| Crystal | Case | Functional | Remark | QTAIM charge of C in the presence of the core hole, including the hole's charge [e] | Number of electrons gained by the adsorbate on core-hole formation from Bader analysis, which overestimates the charge transfer |
|---|---|---|---|---|---|
| dried amorphous SiO2, with strained, exposed Si and 1.4 free OH per nm² | C atom (bonded to H and 2 C; C-C 1.37 to 1.44 Å) of intact adsorbed pyrrole, coverage 0.69 per nm² | r²SCAN on r²SCAN+rVV10 geometries | one small patch, and a learned potential made the glass; the surface is metastable, as it has a lower form; less sure, as electrons probably drifted into a level that the hole pulls down | -1.18 | 0.15 |